DFT results

| formula | case | method | remark | result |
|---|---|---|---|---|
| the reaction CH2CHCHCH2* + O* → CH2CHCHCH* + OH* on Rh(111) | - | RPBE//rev-vdW-DF2 | not checked against measurements | reaction energy at infinite separation of the adsorbed species 0.34 eV |
| amorphous HfO2 surface bearing 6.7 OH groups per nm² | reaction O-H* + APTES → O-Si(OEt)2(C3H8N)* + EtOH (APTES = (3-aminopropyl)triethoxysilane), 1.19 nm² periodic slab model | r²SCAN+rVV10 | not checked against measurements; one patch of a glass that a learned potential made | reaction energy from the separated reactants to the adsorbed products -2.29 eV; reaction energy from the separated reactants to the separated products -1.64 eV; desorption energy E_des of the gas-phase product 0.66 eV |
| step Al(N(CH3)2)I2* → AlI2* + N(CH3)2* on the Al/Sc-terminated Al3Sc(111) surface | - | r²SCAN+rVV10//rev-vdW-DF2 | this method puts whole depositions too far uphill | reaction energy at infinite separation of the adsorbed species 0.44 eV |
| Si(111) with a full layer of H, one on each top Si atom | etch step (*Si)3SiH + H2O2(g) → (*Si)3Si(OH) + H2O(g) (H2O2 replacing H), in-plane supercell area: 1.15 nm2 | HSE06-D3(BJ)//r²SCAN+rVV10 | not checked against measurements | reaction energy from the separated reactants to the separated products -4.21 eV |
| hexagonal MoSi2(10-11) surface reaction MoI2(ad) + H(ad) → MoI(ad) + HI(ad) (Si termination) | - | r²SCAN+rVV10//rev-vdW-DF2 | this method puts whole depositions too far uphill | reaction energy at infinite separation of the adsorbed species 1.63 eV |
| bare Co(0001) surface | reaction Ru(tmm)(CO)3 → Ru(tmm)(CO)2* + CO* (Ru(tmm)(CO)3 = tricarbonyl(trimethylenemethane)ruthenium) at a full inhibitor layer of bis(dimethylamino)dimethylsilane (bound by SiMe2(NMe2)2 → SiC6H17N2* + ½ H2; 0.7 per nm²), 1.47 nm² periodic slab model | rev-vdW-DF2//r²SCAN+rVV10 | not checked against measurements | reaction energy from the separated reactants to the adsorbed products -2.55 eV |
| dissociation of adsorbed CH3CH(CH3)NCHCNC(CH2)CH3 into adsorbed CH3CH(CH3)NCHCNC(CH2)CH2 and H on Ni(111) | - | RPBE//rev-vdW-DF2 | not checked against measurements | reaction energy at infinite separation of the adsorbed species 0.02 eV |
| clean strained Si(001)-(2×1), ε_∥ = −1.5% | reaction Ge (second layer) + Si (top layer) → Ge (top layer) + Si (second layer) (direct exchange between the top two layers; the two bonded atoms swap places directly, with no adatom or vacancy to help), 2.29 nm² simulation cell | rev-vdW-DF2//r²SCAN+rVV10 | not checked against measurements; a bare dimer is flat rather than buckled in some state | reaction energy (ΔE_rxn) -0.22 eV; reaction energy into the product at the optimal site identified -0.39 eV |
| Ir(111) at a terrace loading of 1.0 O/nm² | etch step *IrO + *O → IrO2(g) (the Ir is an adatom, and takes O from the terrace), in-plane supercell area: 1.02 nm2 | RPBE//r²SCAN+rVV10 | not checked against measurements; the open-shell product is less sure | energy change of reaction through to fully separated products 3.04 eV; desorption energy of the product molecule 2.53 eV |
| reaction Mo((CH3)3CN)(N(CH3)2)* → Mo((CH3)3CN)* + N(CH3)2* on Mo/N-terminated β-Mo2N(001) | - | optB88-vdW//rev-vdW-DF2 | this method puts whole depositions too far uphill; the program warned about an electronic state | reaction energy at infinite separation of the adsorbed species 1.15 eV |
| hydroxylated m-ZrO2(-111) surface (4.5 bridging OH/nm²) | reaction O-H* + Ru(tmm)(CO)3 → O-Ru(CO)3(tmm·H)* (Ru(tmm)(CO)3 = tricarbonyl(trimethylenemethane)ruthenium) at a full inhibitor layer of butanal (bound by butanal + H* → C4H9O*; 3.0 per nm²), 1.33 nm² periodic slab model | optB88-vdW//r²SCAN+rVV10 | not checked against measurements | reaction energy from the separated reactants to the adsorbed products 0.71 eV |
| hydrogenated amorphous silicon, with 10% H (modelled as H12Si108) | reaction Si-Si + H2 → Si-H + H-Si of one molecule with one Si-Si bond, mean over 3 typical bonds | r²SCAN on r²SCAN+rVV10 geometries | the same calculation in r2SCAN+rVV10 missed its lab check on reaction energies; a learned potential made the glass; some cells of the glass have a lower form | E(product) − E(empty glass) − E(free molecule) 0.96 eV |
| Si2H6* → SiH3SiH2* + H* on the Sc/Si-terminated ScSi(010) surface (lattice constants c < a < b) | - | optB88-vdW//rev-vdW-DF2 | not checked against measurements | reaction energy at infinite separation of the adsorbed species -0.38 eV |
| the reaction Ru(C2H5)F4* → RuF4* + C2H5* on Al-terminated RuAl(100) | - | optB88-vdW//rev-vdW-DF2 | this method puts whole depositions too far uphill | reaction energy at infinite separation of the adsorbed species -0.25 eV |
| the reaction MoO2Br2* + BH2* → MoO2Br* + BH2Br* on Mo(110) | - | optB88-vdW//rev-vdW-DF2 | this method puts whole depositions too far uphill | reaction energy at infinite separation of the adsorbed species 0.79 eV |
| β-Si3N4(0001) with a NH2 coverage of 6.0 nm⁻² and a NH coverage of 6.0 nm⁻² | etch step (*N)SiF3 + NH3(g) → *NH + SiF3(NH2)(g) (NH3 breaking the last Si-N back bond; once the site has reacted with 2 HF), in-plane supercell area: 1.50 nm2 | ωB97M-V//r²SCAN+rVV10 | not checked against measurements; the by-product is still bonded | reaction energy from the separated reactants to the adsorbed products, before desorption -0.14 eV; desorption energy of the product molecule 0.39 eV |